DFT results

- YInS₂ [C2]: r2SCAN+rVV10 theoretical energy band gap 0.6 eV
- LiBe₂GaS₄ [I4̄]: HSE06 theoretical energy band gap 4.1 eV